compound; system; functional; remark; ¹¹⁵In nuclear quadrupole coupling constant (C_Q) [MHz]; electric-field-gradient (EFG) asymmetry η
amorphous phase of InGaZnO4 (270 K/ps quench); "In atom (bonded to 5 O; 3.32 Å from the defect) at an O vacancy holding one H (charge -1; as H on metal; the missing O was bonded to 2 In and 1 Ga; nearest metals Zn at 1.7 Å, In at 2.0 Å, In at 2.5 Å, Zn at 3.0 Å and Ga at 3.5 Å)"; r2SCAN meta-GGA; "such values missed their lab check, which had only other elements; a learned potential made the glass; it may ionize in a larger cell; metals trap two of the electrons, and in HSE06 such forms are almost never as stable as charge +1"; 222; 0.62